Calculations on the CoBe2 (100) surface [Fd-3m] with r²SCAN yield a surface energy γ of 3.0 J/m2.

With HSE06, we obtain for Cu2CdGeSe2S2 [C2] a calculated bandgap of 1.2 eV.

With r2SCAN+rVV10, we obtain for InSn2Te3 [P-3m1] a calculated density of 6.55 g/cm³, a signed distance to the hull of all other phases (positive above) of 29 meV/atom, a cohesive energy of 3.13 eV/atom and a density of states at the Fermi level of 0.35 per eV per atom.

Calculations on La6Pd13Zn4 [Im-3m] with r²SCAN yield a calculated density of 8.98 g/cm³, a signed distance to the hull of all other phases (positive above) of -23 meV/atom, a cohesive energy of 4.42 eV/atom and a density of states at the Fermi level of 0.39 per eV per atom.

Calculations on Zr2CuSi4 [Cmcm] with r2SCAN+rVV10 yield a magnetic moment of 0.0 μB/atom.

Calculations on YScAl2C2O2 [R-3m] with r²SCAN yield a calculated density of 4.05 g/cm³, a signed distance to the hull of all other phases (positive above) of 21 meV/atom and a cohesive energy of 6.42 eV/atom.

Calculations on Ta4SeS [P4mm] with the bands' velocities (r2SCAN, with PBEsol's spin-orbit correction) yield a ħω_p (r2SCAN, incl. any SOC correction) of 2.32 eV.

With r²SCAN, we obtain for Sr3(BO3)2 [R-3c] (remark: without LO-TO splitting) a top zone-centre optical mode of 1238 cm-1.

With DD-RSH-CAM with spin-orbit coupling, we obtain for BaSr2Y6O12 [P-6] a calculated bandgap difference (lowest direct − fundamental, DD-RSH-CAM) of 0.00 eV.

Calculations on K2SnTe2 [Cmc21] with r2SCAN+rVV10 yield a CBM effective mass of 0.47 m₀.

Calculations on SrGe4O9 [C2] with r²SCAN yield a shear elastic modulus of 56 GPa and a Young modulus of 146 GPa.

With HSE06, we obtain for SrGeTeO6 [P312] a calculated bandgap of 5.2 eV.

With r²SCAN, we obtain for ScRuGe [P-62m] an electrical resistivity of a square nanowire 8 nm wide at 300 K (r2SCAN, with any SOC correction) of 31.5 micro-ohm cm, a τ_Drude (300 K, r2SCAN, SOC-corrected where applicable) of 7.3 fs, an electrical resistivity due to phonon scattering at 77 K in the Ziman approximation, using r2SCAN with any correction for spin-orbit interaction of 13.52 micro-ohm cm, a plasma energy ħω_p (r2SCAN) of 2.87 eV, a temperature coefficient of the phonon-limited resistivity at 300 K (r2SCAN, with any spin-orbit correction) of 0.360 % per K and a resistivity anisotropy ρ_max/ρ_min (r2SCAN, with any spin-orbit correction) of 39.02.

With r2SCAN, averaged at 300 K, over all directions, we obtain for Sr5(PO4)3F [P63/m] an average hole effective mass of 12.45 m₀.

Calculations on the MgCdSn2As4 (114) surface [I-4] with r2SCAN+rVV10 yield a surface energy γ of 0.8 J/m2.

Calculations on SiTeS [C2/m] with r2SCANh yield a calculated bandgap of 2.2 eV.

With strained cells' levels (r2SCAN, without spin-orbit coupling), we obtain for SrP [P-62m] a hole deformation potential of 2.7 eV.

Calculations on CaW2O6 [Imma] (no spin) with HSE06 yield a formation energy per atom of -2.3 eV/atom.

Calculations on SnB4O7 [Pmn21] (temperature: 300) with HSE06 yield a highest principal lattice thermal conductivity at 300 K from the Peierls–Boltzmann equation with the HSE06 hybrid functional of 8.03 W/(m K), an isotopically pure mean κL at 300 K (HSE06, BTE) of 6.97 W/(m K), a relative contribution of four-phonon processes to the scattering of heat-carrying modes at 300 K, from the Boltzmann transport equation with HSE06 of 8.0 %, a phonon mean-free-path at a normalised accumulated thermal conductivity of 0.5 at 300 K (Peierls–Boltzmann equation, HSE06) of 6.9 nm, a κ_lat (a axis, 300 K, HSE06 BTE) of 4.25 W/(m K) and a κL along b at 300 K (BTE, HSE06) of 8.03 W/(m K).

With r²SCAN, we obtain for AgZn(SeO4)2 [C2/m] a lowest zone-center optical phonon frequency of 49 cm-1.

Calculations on Hg3Te2Se [Imm2] with r2SCAN+rVV10 (remark: only rough, in a semimetal) yield an intermediate-to-maximum principal plasma frequency ratio of 0.72.

With HSE06, we obtain for BaZn2O3 [Cmc21] a calculated bandgap of 3.5 eV.

With AMSET without the carriers' screening of phonons (r2SCAN's bands fitted to HSE06's, with spin-orbit coupling), we obtain for ZnSc2S4 thiospinel an AMSET hole drift mobility at T = 600 K of 9 cm2/V·s, a maximum p-type power factor at 600 K from AMSET of 10.9 μW/(cm K²), a thermoelectric power from AMSET for 10¹⁹ holes/cm³ at 600 K of 424 uV/K, a figure of merit zT at 600 K and optimal hole doping, using an assumed value of κl of 0.42, an AMSET-calculated p-type mobility at 600 K along the axis with the second-highest mobility of 9 cm2/V·s and a hole POP scattering rate at 600 K (undoped crystal) of 206.4 per ps.

Calculations on Cs2SbBr5 [Pnma] with r2SCAN+rVV10 yield a magnetic moment of 0.0 μB/atom.